Calculated properties

Formula & Symmetry & Method & Formation energy [eV/atom] \\
\hline
rhombohedral CsIrCl₆ & R3̄m & r²SCAN+rVV10 & -1.1 \\
rhombohedral Nb₃VSe₈ & R3̄m & r²SCAN+rVV10 & -0.9 \\